Calculations on ZnGa2Te2Se2 (space group P1) with r²SCAN (remark: signs depend on the cell's orientation) yield a nonlinear optical coefficient d14 of -64.4 pm/V, a nonlinear optical coefficient d23 of -15.8 pm/V, a nonlinear optical coefficient d32 of 11.6 pm/V, a nonlinear optical coefficient d22 of -11.2 pm/V, a nonlinear optical coefficient d12 of 10.6 pm/V and a nonlinear optical coefficient d31 of -6.09 pm/V.